Calculated properties

## an NbOI2-type monolayer of NbOClI (Cl above, I below), uniform polarization reversal at fixed lattice
GGA-PBEsol results
remark: not checked against measurements
polarization switching barrier: 4.82 meV per 8-atom cell